Computed values

DFT (r2SCAN) gives the (Sn_Si + P_Si) complex in α-quartz silica (P3221, #154) (net spin 1 μB at charge 0 and 0 μB at charge -1, in a metastable form at charge -1) (remark: such energies were too low in their lab check) an Eem for electron capture at q = 0 (vertical, if radiative) of 0.73 eV, a vertical excitation energy from the defect level to the CBM, initial charge state -1 of 3.66 eV, a vertical emission energy for recombination of a valence band hole with the defect in charge state -1 of 2.94 eV and a vertical photoionization energy for hole emission from charge state 0 of 5.87 eV. hybrid DFT (HSE06) gives the (H_i + S_As) complex in cubic gallium arsenide (net spin 0 μB at charge +2 and 1 μB at charge +1, in a metastable form at charge +1) (remark: one charge is never the lowest (negative U); the pair isn't bound at some charges; such energies were too low in their lab check) an Eem for electron capture at q = +2 (vertical, if radiative) of 0.09 eV, a vertical excitation energy from the defect level to the CBM, initial charge state +1 of 0.82 eV, a vertical emission energy for recombination of a valence band hole with the defect in charge state +1 of 0.54 eV and a vertical photoionization energy for hole emission from charge state +2 of 1.26 eV.